DFT results

With hybrid DFT (HSE06), we obtain for the C$_{Al}$ defect in ordered Ga$_{0.5}$Al$_{0.5}$Sb (P$\bar{4}$m2, No. 115) (alloy with an ordered atomic arrangement) (remark: spin-orbit coupling matters here, and is left out; a charge may not be stable; this method missed its lab check) a transition level above valence band (0/-1) of 1.02 eV and a transition level below conduction band (0/-1) of 0.08 eV.

With DFT (PBEsol), we obtain for the band of the rock of CH3 bonded to C (mixed with the C-C stretch of CH3 bonded to C; the lower in wavenumber of 2 such; one mode per cell) at the reacting site before the step O-SiH2(NEt2)* + H2O → O-SiH2(OH)* + HNEt2 (earlier: SiH2(NEt2)2 binds at O-H and loses NEt2 as HNEt2) on a-InGaZnO$_{4}$ terminated by OH at an areal density of 6.9 nm⁻² (cell covering 1.2 square nanometres) (remark: not checked against measurements; one small patch, and a learned potential made the glass; rough, from few k-points) an infrared intensity (per cell, summed over both in-plane directions) of 0.0 km/mol.